Computed values

Q: What does vdW-DF3-opt2 give for BaSbP2 [C2/m]?
A: The formation energy from the elements is -0.63 eV/atom.